Calculated properties

## bare Ru(0001), band of the bend of CH bonded to two C, Pt and Ru (mixed with the C-C stretch of CH bonded to two C, Pt and Ru; the 2nd highest in wavenumber of 8 such; 2 modes per cell) at the reacting site after the step Pt(MeCp)Me3 → C9H15Pt* + H* (Pt(MeCp)Me3 dissociates at a C-H bond of the ring's methyl), 1.0 nm² cell
rev-vdW-DF2 results
remark: not checked against measurements; the product may have lower forms
infrared intensity I⊥ (per cell, field perpendicular to the surface plane): 2.3 km/mol

## hydroxylated α-Al₂O₃(0001) (15.3 bridging OH/nm²), band of the bend of CH bonded to two C and Ru (mixed with the skeletal bend at CH bonded to two C and Ru; the 5th highest in wavenumber of 7 such; 3 modes per cell) at the reacting site after the step Ru(chd)(CO)3 → Ru(chd)(CO)2* + CO (chd = 1,3-cyclohexadiene), 1.4 nm² cell
r2SCAN+rVV10 results
remark: not checked against measurements; the product may have lower forms
infrared intensity I⊥ (per cell, field perpendicular to the surface plane): 2.3 km/mol